First-principles data

crystal & functional & remark & transition-state enthalpy at 298 K (relative to the separated reactants, doublet path, step 2 of 2) [kJ/mol] \\
\hline
gas-phase conversion of WCl5 to W(NH2NH)Cl4 via protonolysis by N2H4 with release of HCl & CCSD(T)//ωB97X-D3(BJ) & the same calculation in ωB97M-V missed its lab check on activation energies; a lower saddle may exist; a far lower saddle may exist; strong spin-orbit coupling is left out; its basis overbinds saddles with such heavy atoms, so the barrier is probably too low & -52.7 \\